First-principles data

PtPdSi (F4̄3m), Ag(Pd), on 1 of 8 sublattice sites / DFT-PBE (remark: doubtful) / substitutional energy 1.51 eV
MgCd4ZnSe6 (Pm), Sb substituting for Se (site 2 of 6), 1 in 12 / MACE-MPA-0 (machine-learned potential) / substitutional energy 1.82 eV
SrBi₂O₆ (P3̄1m), N(O), on 1 of 18 sublattice sites / MACE-MPA-0+D3(BJ) (machine-learned potential) / substitutional energy 4.26 eV
ScGaAl₂S₆ (R3), Zn(Al) (site 2 of 2), on 1 of 6 sublattice sites / PET-MAD-S 1.6 (machine-learned potential) / substitutional energy 2.05 eV
SnSi5C4Ge2 (P3m1), N substituting for C (site 4 of 4), 1 in 12 / DFT-PBE / substitutional energy 0.14 eV
CdI2-type hafnium disulfide, Sc(Hf), +3% (0001) epitaxial strain, dopant fraction 1/9 / DFT (LDA) (remark: doubtful: it includes the strain energy of another functional's geometry) / substitutional energy 0.24 eV
zinc-blende BP (F-43m), S substituting for P, 1 in 27 / PET-OMat-S (machine-learned potential) / substitutional energy 1.12 eV
MoO3-II (P21/m), P substituting for O (site 2 of 3), 1 in 24 / DFT-r2SCAN (remark: doubtful: it includes the strain energy of another functional's geometry) / substitutional energy 4.67 eV
γ-gallium selenide (R3m), As(Se) (site 2 of 2), on 1 of 14 sublattice sites / PBE+D3(BJ) / substitutional energy 1.41 eV
Sr2ZrTiO6 (I4/m), Nb substituting for Zr, 1 in 4 / DFT-PBEsol / substitutional energy 1.94 eV
Hg₂SSe (P3m1), Cd(Hg) (site 3 of 6), on 1 of 18 sublattice sites / DFT-PBE (remark: doubtful: it includes the strain energy of another functional's geometry) / substitutional energy -0.98 eV
GeSi₉ (I4̄), Bi(Ge), on 1 of 4 sublattice sites / DFT-PBE / substitutional energy 1.55 eV
Ge₂STe (Cm), In(Ge) (site 4 of 4), on 1 of 16 sublattice sites / DFT-PBEsol / substitutional energy -0.07 eV
tetragonal zirconia, Ta(Zr), on 1 of 8 sublattice sites / DFT-r2SCAN / substitutional energy 3.48 eV
SnSi₅ (P3̄m1), B(Si) (site 4 of 5), on 1 of 30 sublattice sites / PET-OMat-S (machine-learned potential) / substitutional energy 0.18 eV
HfTaNbC₃ (I4mm), Ti(Nb), on 1 of 5 sublattice sites / DFT-r2SCAN / substitutional energy -0.82 eV